DFT results

Bi$_2$AuF$_{12}$ [P$\bar{1}$, #2]; r²SCAN+rVV10; mean Bader effective charge Q$_B$ of Bi: 2.97 e; mean Bader effective charge Q$_B$ of Au: 1.35 e; mean Bader effective charge Q$_B$ of F: -0.61 e
C$_{17}$H$_{12}$O$_5$ [P$\bar{1}$, #2]; r²SCAN+rVV10; mean Bader effective charge Q$_B$ of C: 0.29 e; mean Bader effective charge Q$_B$ of H: 0.09 e; mean Bader effective charge Q$_B$ of O: -1.19 e
SrPt$_2$Au$_{10}$ [Fmmm, #69]; r2SCAN; mean Bader effective charge Q$_B$ of Sr: 1.52 e; mean Bader effective charge Q$_B$ of Pt: -0.20 e; mean Bader effective charge Q$_B$ of Au: -0.11 e
Ir$_3$Si$_7$ [Im$\bar{3}$m, #229]; r2SCAN; mean Bader effective charge Q$_B$ of Ir: -2.15 e; mean Bader effective charge Q$_B$ of Si: 0.92 e
CeRh$_2$Si [Cmcm, #63]; r2SCAN; mean Bader effective charge Q$_B$ of Ce: 1.56 e; mean Bader effective charge Q$_B$ of Rh: -1.12 e; mean Bader effective charge Q$_B$ of Si: 0.67 e
Pb$_7$Sb$_8$S$_{19}$ [C2/c, #15]; r²SCAN+rVV10; mean Bader effective charge Q$_B$ of Pb: 1.10 e; mean Bader effective charge Q$_B$ of Sb: 1.22 e; mean Bader effective charge Q$_B$ of S: -0.92 e
C32H28F6N8O4Zn [P-1]; r²SCAN+rVV10; mean Bader effective charge Q$_B$ of Zn: 1.39 e; mean Bader effective charge Q$_B$ of C: 0.49 e; mean Bader effective charge Q$_B$ of O: -1.27 e; mean Bader effective charge Q$_B$ of N: -1.32 e; mean Bader effective charge Q$_B$ of H: 0.09 e; mean Bader effective charge Q$_B$ of F: -0.69 e
Ca$_2$Au$_8$Zn$_3$Ga [C222, #21]; r2SCAN; mean Bader effective charge Q$_B$ of Ca: 1.46 e; mean Bader effective charge Q$_B$ of Au: -0.63 e; mean Bader effective charge Q$_B$ of Zn: 0.52 e; mean Bader effective charge Q$_B$ of Ga: 0.53 e
Ti13Bi3 [Amm2]; r2SCAN; mean Bader effective charge Q$_B$ of Ti: 0.32 e; mean Bader effective charge Q$_B$ of Bi: -1.40 e
CsIF$_4$ [I4/mcm, #140]; r2SCAN; mean Bader effective charge Q$_B$ of Cs: 0.95 e; mean Bader effective charge Q$_B$ of I: 1.90 e; mean Bader effective charge Q$_B$ of F: -0.71 e
Pd; r2SCAN; mean Bader effective charge Q$_B$ of Pd: 0.00 e
CoMn2O6 [P-31m]; r²SCAN+U+rVV10; mean Bader effective charge Q$_B$ of Co: 1.68 e; mean Bader effective charge Q$_B$ of Mn: 2.00 e; mean Bader effective charge Q$_B$ of O: -0.94 e
Ba5Ho8Mn4O21 [I4/m]; r²SCAN+U; mean Bader effective charge Q$_B$ of Ba: 1.52 e; mean Bader effective charge Q$_B$ of Ho: 2.14 e; mean Bader effective charge Q$_B$ of Mn: 1.41 e; mean Bader effective charge Q$_B$ of O: -1.44 e
Ta7B4C4 [Immm]; r2SCAN; mean Bader effective charge Q$_B$ of Ta: 1.69 e; mean Bader effective charge Q$_B$ of B: -0.96 e; mean Bader effective charge Q$_B$ of C: -2.01 e
La$_5$PdAg$_2$ [Pbam, #55]; r2SCAN; mean Bader effective charge Q$_B$ of La: 1.03 e; mean Bader effective charge Q$_B$ of Pd: -1.99 e; mean Bader effective charge Q$_B$ of Ag: -1.58 e
Ca4CuIn [C2/c]; r2SCAN; mean Bader effective charge Q$_B$ of Ca: 1.19 e; mean Bader effective charge Q$_B$ of Cu: -1.93 e; mean Bader effective charge Q$_B$ of In: -2.85 e
La2PbSe [I41/amd]; r²SCAN+rVV10; mean Bader effective charge Q$_B$ of La: 1.55 e; mean Bader effective charge Q$_B$ of Pb: -1.69 e; mean Bader effective charge Q$_B$ of Se: -1.42 e
Fe$_3$Si [I4/mmm, #139]; r2SCAN; mean Bader effective charge Q$_B$ of Fe: 0.11 e; mean Bader effective charge Q$_B$ of Si: -0.33 e
Y$_8$IrCu$_2$ [C2/m, #12]; r2SCAN; mean Bader effective charge Q$_B$ of Y: 1.12 e; mean Bader effective charge Q$_B$ of Ir: -3.66 e; mean Bader effective charge Q$_B$ of Cu: -2.63 e
Sc$_3$Mg$_3$Ag$_2$ [Pmmm, #47]; r2SCAN; mean Bader effective charge Q$_B$ of Sc: 1.27 e; mean Bader effective charge Q$_B$ of Ag: -2.50 e
ZrRhPdAl [F$\bar{4}$3m, #216]; r2SCAN; mean Bader effective charge Q$_B$ of Zr: 1.73 e; mean Bader effective charge Q$_B$ of Rh: -1.70 e; mean Bader effective charge Q$_B$ of Pd: -1.33 e; mean Bader effective charge Q$_B$ of Al: 1.31 e
K$_2$ErTmTe$_4$ [P2/m, #10]; r²SCAN+rVV10; mean Bader effective charge Q$_B$ of K: 0.79 e; mean Bader effective charge Q$_B$ of Er: 1.81 e; mean Bader effective charge Q$_B$ of Tm: 1.82 e; mean Bader effective charge Q$_B$ of Te: -1.30 e
Zr4CSb2As [P-3m1]; r2SCAN; mean Bader effective charge Q$_B$ of Zr: 1.60 e; mean Bader effective charge Q$_B$ of C: -2.18 e; mean Bader effective charge Q$_B$ of Sb: -1.26 e; mean Bader effective charge Q$_B$ of As: -1.72 e
Y$_5$Ge$_3$C [P6$_3$/mcm, #193]; r2SCAN; mean Bader effective charge Q$_B$ of Y: 1.65 e; mean Bader effective charge Q$_B$ of Ge: -2.04 e; mean Bader effective charge Q$_B$ of C: -2.15 e
LaCo$_2$Cu [Pmmn, #59]; r2SCAN; mean Bader effective charge Q$_B$ of La: 1.33 e; mean Bader effective charge Q$_B$ of Co: -0.41 e; mean Bader effective charge Q$_B$ of Cu: -0.52 e
Pt$_2$Zn$_3$Ge$_2$ [P6$_3$/mmc, #194]; r2SCAN; mean Bader effective charge Q$_B$ of Pt: -1.10 e; mean Bader effective charge Q$_B$ of Zn: 0.48 e; mean Bader effective charge Q$_B$ of Ge: 0.38 e
RbCeNiS$_3$ [Cmcm, #63]; r²SCAN+rVV10; mean Bader effective charge Q$_B$ of Rb: 0.82 e; mean Bader effective charge Q$_B$ of Ce: 1.90 e; mean Bader effective charge Q$_B$ of Ni: 0.53 e; mean Bader effective charge Q$_B$ of S: -1.08 e
LaPtAuCd$_2$ [I4mm, #107]; r2SCAN; mean Bader effective charge Q$_B$ of La: 1.68 e; mean Bader effective charge Q$_B$ of Pt: -1.22 e; mean Bader effective charge Q$_B$ of Au: -0.96 e; mean Bader effective charge Q$_B$ of Cd: 0.25 e
BaTeF$_6$ [C2/m, #12]; r2SCAN; mean Bader effective charge Q$_B$ of Ba: 1.78 e; mean Bader effective charge Q$_B$ of Te: 2.79 e; mean Bader effective charge Q$_B$ of F: -0.76 e
K2ThF6 [Immm]; r2SCAN; mean Bader effective charge Q$_B$ of K: 0.90 e; mean Bader effective charge Q$_B$ of Th: 3.01 e; mean Bader effective charge Q$_B$ of F: -0.80 e
La$_2$NCl$_3$ [Ibam, #72]; r2SCAN; mean Bader effective charge Q$_B$ of La: 2.00 e; mean Bader effective charge Q$_B$ of N: -1.66 e; mean Bader effective charge Q$_B$ of Cl: -0.78 e
Pt$_4$Ag$_2$Au$_5$ [P$\bar{1}$, #2]; r2SCAN; mean Bader effective charge Q$_B$ of Pt: -0.13 e; mean Bader effective charge Q$_B$ of Ag: 0.31 e; mean Bader effective charge Q$_B$ of Au: -0.02 e